[DD-PBE0 on HSE06 geometries] monoclinic ZrO2, aluminum–chlorine complex (Al_Zr–Cl_O), charge -1, spin 1/2, on the O site with 3 Zr at a mean 2.09 Å, about C1 symmetry, nucleus: Zr with 6 O at 2.11 to 2.29 Å and 1 Cl at 2.52 Å, with the most spin (remark: hardly checked against measurements for such a metal; much of the isotropic part may be the PAW potential's error; the isotropic part is numerically unsure by about 3 MHz; the orbital term is left out, and may be large; the isotropic part lacks core polarization): isotropic hyperfine parameter a for zirconium-91 = 58.6 MHz